DFT results

- hexagonal Ti₇Nb₃Ga₃Sb₃ (P6̄2m), neutral antimony vacancy, calculated in a cell of 32 atoms: OFR2 (remark: doubtful: the average over energy may be far from the value at the Fermi level itself, and can even change the other way) electronic DOS in a window of about ±0.4 eV centered on the Fermi energy 0.905 states/eV per atom
- monoclinic CaMgHg₂Al₂ (C2/m): GGA-PBEsol electronic DOS in a window of about ±0.4 eV centered on the Fermi energy 0.371 states/eV per atom
- monoclinic Mo₂STe₂Se (Pm): r²SCAN-L electronic DOS in a window of about ±0.4 eV centered on the Fermi energy 0.340 states/eV per atom
- tetragonal Ta₄CoP (I422), neutral cobalt-on-phosphorus antisite defect, calculated in a cell of 24 atoms: GGA-PBEsol electronic DOS in a window of about ±0.4 eV centered on the Fermi energy 0.762 states/eV per atom